Calculated properties

Task: estimate the PBEsol result for MgAl2ZrO6 (P-3m1).
Answer: hole mass (harmonic mean over directions) 1.979 m_e

Task: estimate the HSE06 result for Ta3MoAsP3 (Amm2) (remark: doubtful: it includes the strain energy of another functional's geometry).
Answer: formation energy -0.90 eV per atom

Q: What does LDA give for YPd2Al (P6_3/mmc) (under an applied pressure of 12 GPa)?
A: The density of states within about 0.2 eV of the Fermi level is 0.530 states/eV per atom.

Q: What does PBEsol give for YAgSi (P-62m) (remark: doubtful)?
A: The resistivity from phonons at 300 K (in the basal plane) is 86.64 μΩ cm, the resistivity from phonons at 300 K (along c) is 34.62 μΩ cm, the electron-phonon coupling constant λ is 0.135 and the electrons' mean free path at 300 K is 12.56 nm.

Task: estimate the LMBJ result for Sr2TeH2 (I4/mmm).
Answer: hole mass (harmonic mean over directions) 0.708 m_e

Q: What does r2SCAN+rVV10 give for CuNb2S5O (P1) (+1.5% uniaxial strain along [010])?
A: The volume is 20.9 Å³ per atom.

Task: estimate the r2SCAN result for Li3AlGa2O6 (C2/m).
Answer: transverse speed of sound in a polycrystal 4.535 km/s and elastic Debye temperature 732.0 K

Q: What does r2SCAN give for CaCuAs (P63/mmc)?
A: The elastic constant C44 is 38.82 GPa, the Poisson's ratio (Hill average) is 0.218, the longitudinal speed of sound in a polycrystal is 5.228 km/s, the transverse speed of sound in a polycrystal is 3.139 km/s and the elastic Debye temperature is 381.4 K.